Calculated properties

D019 Ti3Al, +1.2% (10-10) biaxial strain by DFT (LDA) => calculated bandgap energy 0.00 eV [lab value: unstrained Ti3Al (P63/mmc): band gap 0 eV (metallic, no gap)]